compound, symmetry, case, functional, "d_min(P–X) in bulk, X = any neighboring atom, charge state 0 [Å]", "Löwdin charge of P in the bulk, charge state 0 [e]", "relaxation volume in the bulk, charge state 0 [Å^3]"
AlN, "P6₃mc, No. 186", "P_N at an (a+c)-type threading mixed dislocation, slip vector 1/3⟨11-23⟩, slip plane (11̄00), line sense [0001], minimum-energy core found, single defect in a cell 10.0 Å long along the line", DFT-r2SCAN, 2.19, -0.51, 15.2